| Crystal | Case | Theory | Remark | Voronoi spin population of the atom [electrons] |
|---|---|---|---|---|
| Si-I | tantalum interstitial, charge 0, spin 1/2, about C3v symmetry, nucleus: Si with 4 Si at 2.35 to 2.48 Å and 1 Ta at 2.73 Å, 2.73 Å from the atom with the most spin, mean of 3 alike | PBEsol on HSE06 geometries | sensitive to the k-mesh | 0.057 |